Task: estimate the RPBE//rev-vdW-DF2 result for the reaction Si2Cl6* → 2 SiCl3* on Ni-terminated δ-Ni2Si(100) (axes b < a < c) precovered with 3.8 CO per nm² (slab cell with a surface area of 1.05 nm²) (remark: the layer rearranges into a higher form than its reference, and a lower one may exist; DFT didn't follow the whole path).
Answer: transition-state energy relative to the gas-phase reactant 3.03 eV

Task: estimate the r2SCAN with a full core hole result for an O atom (neighbours Ga at 1.88 Å (which has 4 O), Ga at 1.96 Å (5 O), Ga at 2.02 Å (5 O); 2.61 Å from the defect) at an O vacancy (charge +2; the missing O was bonded to 1 In and 2 Ga; nearest metals In at 1.8 Å, Ga at 2.2 Å, Ga at 2.5 Å, In at 3.2 Å and Ga at 3.5 Å) in amorphous indium gallium zinc oxide with an atomic ratio of In:Ga:Zn = 1:4:1 (remark: such values missed their lab check; a learned potential made the glass; includes a lasting rearrangement of the glass).
Answer: chemical shift of the O K absorption edge onset vs. the same atom with the defect absent 0.23 eV and O K-edge XAS centroid shift vs. the same atom in the defect-free structure -0.21 eV

Task: estimate the DFT-r2SCAN result for an O atom (bonded to 4 Zn; 3.82 Å from the defect) at an O vacancy with one H 2.5 Å away (charge -1; as H on metal; the missing O was bonded to 1 In and 3 Zn; the metals nearest to the vacant site are In at 1.6 Å, Zn at 1.8 Å, Zn at 1.8 Å, Zn at 2.1 Å and In at 3.4 Å) in amorphous In-Zn oxide (In:Zn = 1:2) (remark: not checked against measurements; a learned potential made the glass; it may ionize in a larger cell; metals trap two of the electrons, and in HSE06 such forms are almost never as stable as charge +1; without the cell's charged background, about 0.2 eV higher per unit of positive charge; with the core hole its sign may differ).
Answer: O 1s BE shift (initial state only) vs. mean O BE of the defect-free film 0.30 eV and initial-state O 1s core-level binding energy shift relative to the same atom in the defect-free structure -0.10 eV

Task: estimate the r2SCAN-D4//ωB97X-D3(BJ) result for an intermediate of the gas-phase ligand exchange Ni(Me-amd)2 + AlH3 → NiH(Me-amd) + AlH2(Me-amd) (singlet, with both the old and the new bonds; Me-amd: N,N'-dimethylacetamidinate) (remark: not checked against measurements; spin-contaminated).
Answer: H_rel (298 K, separated reactants as zero) -235.4 kJ/mol

Q: What does DFT-r2SCAN give for C trapped at a vacancy of Si in NiSi2 [Fm-3m] (C next to 4 Si, one Ni atom moved from its own site to a site of Si) (remark: not checked against measurements)?
A: The Eb of interstitial C to the vacancy (no ZPE, Eb > 0 for attraction) is 0.70 eV and the interstitial C–vacancy binding energy including zero-point energy (positive = attractive) is 0.70 eV.

Q: What does ωB97M-V/SMD//B3LYP-D4 give for the aqueous reaction of water with the SiGe model cluster SiH2(GeH3)-OH that breaks the Si–O bond (in neat water with 3 additional explicit waters, associative route) (remark: this method missed its lab check)?
A: The Gibbs free energy of activation ΔG‡ at 25 °C for the greatest climb from the reactants or any previously reached minimum is 93.5 kJ/mol and the common logarithm of the transition-state theory (TST) rate per bond per second in pure water at 25 °C is -3.6.

Q: What does r2SCAN+rVV10 give for a perovskite-type BaTiO3/CaTiO3 superlattice with (001) interfaces (1 and 1 cation planes in turn, stress-free, space group Pmm2, pseudocubic axes a ≤ b) (remark: not checked against measurements)?
A: The lattice constant a is 3.890 Å, the b is 4.034 Å, the unit cell parameter c is 3.885 Å, the Vf.u. is 60.96 Å^3 and the mean angle subtended at a shared anion by adjacent octahedral cations is 170.7 °.

Q: What does PBEsol on r2SCAN geometries give for Pd on Ta's site in TaC [Fm-3m] (remark: not checked against measurements)?
A: The defect formation energy of dissolved Pd, chemical potentials fixed by bulk Pd and bulk Ta is 4.80 eV.

Task: estimate the ωB97X-D3(BJ) result for the gas-phase ligand exchange Ir(CH2CHCH2)(CO)3 + SiH3N(CH3)2 → Ir(N(CH3)2)(CO)3 + SiH3CH2CHCH2.
Answer: r(Ir–C) of the reacting bond in the first reactant 2.13 Å, first-reactant Mayer bond order for the Ir–C bond that undergoes reaction 1.79, Ir partial charge in the first reactant (Hirshfeld scheme) 0.07 e, R_Si–N (reacting bond in reactant 2) 1.72 Å, Mayer bond index for the Si-N bond that reacts in the second reactant 1.11 and Hirshfeld charge on Si in the second reactant 0.34 e

Task: estimate the DFT-HSE06 result for a vacancy of Be in wurtzite BeO [P63mc] (net spin 2 μB at charge 0 and 1 μB at charge -1) (remark: the carrier changes its orbital on the way; from an extrapolated curve; such barriers missed their lab check, and real ones can be far lower).
Answer: classical hole capture barrier at charge -1 from the configuration coordinate diagram 0.21 eV

Task: estimate the r2SCAN ΔSCF on r2SCAN+rVV10 geometries result for a surface O atom (bonded to H and Ta, and to Hf of the adsorbate; level with the adsorbate-free surface's top heavy atom) beside reacted Hf(NMe2)4 (turned into C8H26HfN4 (with H2 from the slab, on O)) on amorphous Ta2O5 surface with OH at an areal density of 4.7 nm⁻² (coverage = 0.79/nm2) (remark: its lab check passed, but had no case like this; one small patch, and a learned potential made the glass; the surface is metastable, as it has a lower form; other products may be lower).
Answer: binding energy Eb of the oxygen 1s level with respect to the vacuum level of the surface without adsorbates (calibrated to one measured line) 536.96 eV, O 1s core-level shift with respect to the substrate line 1.73 eV, O 1s XPS shift due to initial-state effects, measured from the substrate's own peak 0.60 eV and screening component of the substrate-referenced oxygen 1s binding-energy shift 1.13 eV

Q: What does r2SCAN + one-dimensional multiphonon theory with HSE06 coupling give for Ga-site Ge paired with the Ga vacancy (GeGa–VGa) in gallium(III) nitride (net spin moment: 3 μB for charge +1, 2 μB for charge 0) (remark: the spin is unsure; from an extrapolated curve; such values missed their lab check badly, and real capture can be far faster)?
A: The direct non-radiative multiphonon capture cross-section for holes at room temperature, defect initially in charge state 0 is 3.9e-15 cm².

Q: What does PBEsol at r2SCAN's lattice give for Ag on Zn's site next to S on O's site in wurtzite ZnO [P63mc] (charge 0, nearly C3v symmetry)?
A: The mean separation of the defect's sulfur atom from 3 neighbouring zinc atoms is 2.252 Å.

Task: estimate the DFT-HSE06 result for F on O's site next to a vacancy of O in HfO2 [Pca21] (charge 0, spin 1/2, on the O site with 3 Hf at a mean 2.10 Å and the O site with 4 Hf at a mean 2.18 Å, about C1 symmetry, nucleus: F with 3 Hf at 2.13 to 2.33 Å, part of the defect, 2.33 Å from the atom with the most spin) (remark: the electron may be partly the host's own; in a test radical the isotropic part was over 25% off the all-electron value).
Answer: ¹⁹F isotropic hyperfine interaction A_iso 157 MHz and anisotropic ¹⁹F hyperfine constant b (A∥ = a + 2b) 21.1 MHz

Q: What does r2SCAN+rVV10 give for the band of the rock of CH3 bonded to Si (the highest in wavenumber of 3 such; 3 modes per cell) at the reacting site before the step O-SiMe3* + SiH2(NEt2)2 → O-SiH2(NEt2)* + SiMe3(NEt2) (earlier: SiMe3(NMe2) binds at O-H and loses NMe2 as HNMe2) on OH-terminated α-cristobalite SiO2(101) with 4.9 single Si-OH groups per nm² (1.6 nm² per periodic cell) (remark: such values missed their lab check in r2SCAN+rVV10)?
A: The ω_harm (intensity-weighted mean) is 858 cm-1 and the harmonic frequency with H replaced by D is 751 cm-1.

Q: What does optB88-vdW//rev-vdW-DF2 give for the reaction Ta(NH2)I3* + H* → Ta(NH2)I2* + HI* on N-terminated ε-TaN(10-11) (remark: the same calculation in rev-vdW-DF2 missed its lab check; the path's real top is probably higher; only an estimate, as no saddle converged)?
A: The transition-state energy relative to the separately adsorbed reactants is 2.11 eV.